Calculated properties

Task: estimate the HSE result for Zn₃Ga in No. 166.
Answer: D(E) averaged from about 0.2 eV below to about 0.2 eV above E_F 0.213 states/eV per atom and Fermi velocity averaged over the Fermi surface 12.32 10⁵ m/s

Q: What does AM05 give for PdIn₂ in No. 123?
A: The D(E) averaged from about 0.2 eV below to about 0.2 eV above E_F is 0.380 states/eV per atom, the Fermi velocity averaged over the Fermi surface is 9.774 10⁵ m/s, the arithmetic mean of the Voigt and Reuss shear moduli is 22.52 GPa, the aggregate Young's modulus Y (VRH) is 61.71 GPa, the stiffness matrix element C11 is 96.35 GPa and the stiffness matrix element C12 is 52.73 GPa.

Task: estimate the r²SCAN+SOC result for ReFeCo in No. 156.
Answer: D(E) averaged from about 0.2 eV below to about 0.2 eV above E_F 1.039 states/eV per atom, maximum local spin moment 2.699 μB and magnitude of the largest atomic orbital magnetic moment 0.079 μB

Q: What does r²SCAN give for Ba₂LaS₃ in No. 164 (on the lattice of Ca2LaS3)?
A: The D(E) averaged from about 0.2 eV below to about 0.2 eV above E_F is 0.250 states/eV per atom.

Q: What does r²SCAN give for InAlO₃ in No. 221?
A: The D(E) averaged from about 0.2 eV below to about 0.2 eV above E_F is 0.225 states/eV per atom.

Task: estimate the optB86b-vdW result for TaMnRu₂ in No. 123.
Answer: D(E) averaged from about 0.2 eV below to about 0.2 eV above E_F 0.521 states/eV per atom, Fermi velocity averaged over the Fermi surface 3.745 10⁵ m/s, electron spin polarization in an energy window around E_F 52.57 % and maximum local spin moment 3.298 μB

Task: estimate the HSE result for AlIr₂Sn₂ in No. 164.
Answer: D(E) averaged from about 0.2 eV below to about 0.2 eV above E_F 0.226 states/eV per atom, arithmetic mean of the Voigt and Reuss shear moduli 55.83 GPa, aggregate Young's modulus Y (VRH) 150.8 GPa, stiffness matrix element C11 220.4 GPa, stiffness matrix element C12 132.4 GPa and stiffness matrix element C13 138.2 GPa

Task: estimate the BEEF-vdW result for Sn₆SiC in No. 156 (-0.75% biaxial strain in the (0001) plane).
Answer: D(E) averaged from about 0.2 eV below to about 0.2 eV above E_F 0.315 states/eV per atom, strain energy E_s 0.952 meV/atom and half-trace of the in-plane stress tensor (compression negative) -0.622 GPa

Q: What does r²SCAN+rVV10 give for NbNi₂Ga in No. 225 (on the lattice of VNi2Ga)?
A: The D(E) averaged from about 0.2 eV below to about 0.2 eV above E_F is 0.504 states/eV per atom, the Fermi velocity averaged over the Fermi surface is 3.717 10⁵ m/s and the maximum local spin moment is 0.000 μB.

Q: What does DFT-LDA give for Be₂Cu in No. 227?
A: The D(E) averaged from about 0.2 eV below to about 0.2 eV above E_F is 0.147 states/eV per atom.

Q: What does DFT-LDA give for MoSi2-type Zr₂Pd (+1.5% shear strain between [110] and [001])?
A: The D(E) averaged from about 0.2 eV below to about 0.2 eV above E_F is 0.659 states/eV per atom, the Fermi velocity averaged over the Fermi surface is 4.334 10⁵ m/s, the strain energy E_s is 0.931 meV/atom and the shearing stress is 1.043 GPa.

Task: estimate the HSE result for IrSn2 in P42/mnm.
Answer: D(E) averaged from about 0.2 eV below to about 0.2 eV above E_F 0.209 states/eV per atom and relative total energy (Fm-3m phase taken as zero) 81.60 meV/atom

Q: What does r²SCAN give for Sr₃Ga₂SnSi in No. 44 (+2.25% shear strain between [001] and [100])?
A: The D(E) averaged from about 0.2 eV below to about 0.2 eV above E_F is 0.277 states/eV per atom, the strain energy E_s is 1.425 meV/atom and the shearing stress is 0.696 GPa.

Q: What does OFR2 give for NbAu₂ in No. 139?
A: The D(E) averaged from about 0.2 eV below to about 0.2 eV above E_F is 0.601 states/eV per atom and the Fermi velocity averaged over the Fermi surface is 6.994 10⁵ m/s.

Task: estimate the GGA-PBEsol result for Pd₂Si₃ in No. 194 (+2.4% uniaxial strain along [0001]).
Answer: D(E) averaged from about 0.2 eV below to about 0.2 eV above E_F 0.292 states/eV per atom, strain energy E_s 5.558 meV/atom and tension-positive uniaxial stress 4.255 GPa

Task: estimate the GGA-PBEsol result for HfTaWMo in No. 6.
Answer: D(E) averaged from about 0.2 eV below to about 0.2 eV above E_F 0.967 states/eV per atom, Fermi velocity averaged over the Fermi surface 4.417 10⁵ m/s, arithmetic mean of the Voigt and Reuss shear moduli 66.34 GPa, aggregate Young's modulus Y (VRH) 180.1 GPa, directionally averaged bare plasma frequency 6.382 eV and direction-averaged resistivity scaling figure of merit (ρ_0λ) 6.975 10⁻¹⁶ Ω m²

Task: estimate the r²SCAN result for PtCo₄Pd in No. 10.
Answer: D(E) averaged from about 0.2 eV below to about 0.2 eV above E_F 0.778 states/eV per atom, electron spin polarization in an energy window around E_F -59.54 % and maximum local spin moment 2.039 μB

Q: What does GGA-PBEsol give for Sr₂SnPbSi in No. 6 (-2.4% biaxial strain in the (010) plane)?
A: The D(E) averaged from about 0.2 eV below to about 0.2 eV above E_F is 0.350 states/eV per atom, the strain energy E_s is 10.38 meV/atom and the half-trace of the in-plane stress tensor (compression negative) is -2.461 GPa.

Task: estimate the GGA-PBEsol result for Mo₂Co₃Ag in No. 187.
Answer: D(E) averaged from about 0.2 eV below to about 0.2 eV above E_F 0.975 states/eV per atom, electron spin polarization in an energy window around E_F -4.82 %, arithmetic mean of the Voigt and Reuss shear moduli 67.76 GPa, aggregate Young's modulus Y (VRH) 183.8 GPa, stiffness matrix element C11 311.0 GPa and stiffness matrix element C12 209.7 GPa

Q: What does DFT-LDA give for GdSnS in P4/nmm?
A: The D(E) averaged from about 0.2 eV below to about 0.2 eV above E_F is 0.478 states/eV per atom, the electron spin polarization in an energy window around E_F is -9.85 % and the maximum local spin moment is 6.851 μB.

Task: estimate the r²SCAN+SOC result for InAu₂Sb in No. 166 (+0.8% uniaxial strain along [1-100]).
Answer: D(E) averaged from about 0.2 eV below to about 0.2 eV above E_F 0.432 states/eV per atom, Fermi velocity averaged over the Fermi surface 10.79 10⁵ m/s, strain energy E_s 0.081 meV/atom and tension-positive uniaxial stress 0.203 GPa

Q: What does DFT-LDA give for Nb2Pt in I4/mcm (at 12 GPa)?
A: The D(E) averaged from about 0.2 eV below to about 0.2 eV above E_F is 0.949 states/eV per atom.

Q: What does PBEsol+SOC give for SrCo2As2 in I4/mmm?
A: The D(E) averaged from about 0.2 eV below to about 0.2 eV above E_F is 0.635 states/eV per atom, the maximum local spin moment is 0.560 μB and the magnitude of the largest atomic orbital magnetic moment is 0.024 μB.

Task: estimate the DFT-LDA result for PtRhCu₂ in No. 225.
Answer: D(E) averaged from about 0.2 eV below to about 0.2 eV above E_F 1.712 states/eV per atom, Fermi velocity averaged over the Fermi surface 2.178 10⁵ m/s, electron spin polarization in an energy window around E_F -12.53 % and maximum local spin moment 0.300 μB